When a Ta interstitial in rutile germanium(IV) oxide (space group No. 136) (at the chemical-potential limit giving the lowest formation energy, Δμ(Ta) = -4 eV (elemental reference)) is calculated with r2SCAN with HSE06 band edges (remark: a lower state may be missing; not converged with the cell's size; not checked against measurements), the formation energy with Fermi level at valence band top (charge +2) is 2.93 eV.

We ran r2SCAN with HSE06 band edges on a Ti interstitial in wurtzite gallium mononitride (at the chemical-potential limit giving the lowest formation energy, Δμ(Ti) = -2.6 eV (elemental reference)) (remark: a lower state may be missing; an unsure finite-size correction; not checked against measurements) and found that its formation energy with Fermi level at valence band top (charge +4) is 0.31 eV, its formation energy with Fermi level at valence band top (charge +3) is 1.15 eV and its formation energy with Fermi level in mid gap is 5.97 eV.